DFT results

ZrSe (#129) by vdW-DF3-opt1 => atomic volume 19.8 Å3/atom
ThCr2Si2-type BaRh$_2$As$_2$ (#139) by TM => atomic volume 20.8 Å3/atom
TiTaMoAl (#216) by DFT-HSE06 => atomic volume 16.1 Å3/atom
Sc3InGa2N6 (P3m1) by r²SCAN+SOC => atomic volume 10.9 Å3/atom
Ca$_6$ZrO$_8$ (#225) by DFT-PBEsol => atomic volume 14.2 Å3/atom
Si$_7$C (#121), at 2.5 GPa by PET-OMat-S (machine-learned potential) => atomic volume 17.0 Å3/atom
BaZnIn$_3$ (#107) by MS-PBEl => atomic volume 27.6 Å3/atom
AcNaPb2S4 (I4/mmm) by DFT-PBEsol => atomic volume 25.9 Å3/atom
Ag$_3$TaSe$_2$Te$_2$ (#35) by DFT-r2SCAN => atomic volume 31.7 Å3/atom
NiPtSb2 (P-3m1) by DFT-HSE06 => atomic volume 18.7 Å3/atom
Cr$_3$Cu$_2$ (#139), at 4 GPa by MACE-MPA-0 (machine-learned potential) (remark: doubtful: it relaxed to a cell whose proportions differ from the given one's by over 8%) => atomic volume 12.1 Å3/atom
PtPd$_2$Cu (#123) by DFT-PBEsol => atomic volume 13.9 Å3/atom
WMoSn (#139), -0.5% biaxial strain in the (001) plane by HSE12s => atomic volume 18.3 Å3/atom
ordered In$_{0.2}$Ga$_{0.6}$Al$_{0.2}$Sb (#160) by r²SCAN+SOC => atomic volume 30.2 Å3/atom
CoAlGe (#129), +2% biaxial strain in the (110) plane by DFT-HSE06 => atomic volume 14.6 Å3/atom
Ga2AlP3 (Cmc21) by PET-OMat-S (machine-learned potential) => atomic volume 20.9 Å3/atom